Computed values

1. Y3Zn2Al3 in Cmcm, (1 1 0)-oriented surface, slab thickness = 8.1 Å: DFT-r2SCAN DOS near E_F (about ±0.2 eV) 0.712 states/eV per atom
2. Ir8Rh, (100)-oriented film, ~8 Å slab cut parallel to {110} of the cubic parent structure, with Co occupying the outermost Ir sites: DFT-r2SCAN DOS near E_F (about ±0.2 eV) 0.947 states/eV per atom, spin polarisation in the vicinity of the Fermi level -10.38 %, max. atomic spin moment m_s 2.164 μB
3. Ag2Al in P4/nmm, (1 0 0)-oriented surface, slab thickness = 8.6 Å: r²SCAN+SOC DOS near E_F (about ±0.2 eV) 0.332 states/eV per atom
4. TaMoN2 in P-6m2, (11-20)-oriented surface, slab thickness = 5.7 Å: DFT-r2SCAN DOS near E_F (about ±0.2 eV) 0.423 states/eV per atom
5. MgY3Pd2CuAl2 in Amm2, (110) surface, 7.5 Å film: DFT-HSE06 DOS near E_F (about ±0.2 eV) 0.484 states/eV per atom
6. V5Mo4Rh in P4/mmm, (1 1 0)-oriented surface, slab thickness = 6.4 Å: DFT-r2SCAN (remark: doubtful) DOS near E_F (about ±0.2 eV) 1.209 states/eV per atom
7. La2RuIr3 in P63/mmc, (10-10)-oriented surface, slab thickness = 4.7 Å: DFT-r2SCAN DOS near E_F (about ±0.2 eV) 1.089 states/eV per atom
8. Mo2C in Pnnm, (010) surface, 10.4 Å film: DFT-HSE06 DOS near E_F (about ±0.2 eV) 0.476 states/eV per atom
9. LaIr2Al2 in P4/nmm, (1 0 0)-oriented surface, slab thickness = 8.5 Å: optB88-vdW DOS near E_F (about ±0.2 eV) 0.594 states/eV per atom
10. Ti4CrAlN2 in P-6m2, (11-20)-oriented surface, slab thickness = 4.4 Å: DFT (LDA) DOS near E_F (about ±0.2 eV) 0.858 states/eV per atom, max. atomic spin moment m_s 0.009 μB
11. Mg2Y3Sc, (101)-oriented film, approximately 14 Å in thickness, {301}-oriented in the parent tetragonal frame, lithium in place of the outermost magnesium: DFT-r2SCAN DOS near E_F (about ±0.2 eV) 1.326 states/eV per atom
12. Ni2AgAl3 in P4/mmm, (1 1 0)-oriented surface, slab thickness = 8.1 Å: r²SCAN+rVV10 DOS near E_F (about ±0.2 eV) 0.447 states/eV per atom
13. Pd3Sn in I4/mmm, (1 0 0)-oriented surface, slab thickness = 6.1 Å: DFT-r2SCAN DOS near E_F (about ±0.2 eV) 0.376 states/eV per atom
14. Co4NiIn5 in P4/mmm, (110) surface, 8.7 Å film: DFT-HSE06 DOS near E_F (about ±0.2 eV) 0.229 states/eV per atom, spin polarisation in the vicinity of the Fermi level 6.06 %, max. atomic spin moment m_s 1.902 μB
15. Nb4SbSe8 in F-43m, (0 0 1)-oriented surface, slab thickness = 15.8 Å: vdW-DF2 DOS near E_F (about ±0.2 eV) 0.489 states/eV per atom
16. Ti5MoCu2 in I4/mmm: DFT (LDA) DOS near E_F (about ±0.2 eV) 1.337 states/eV per atom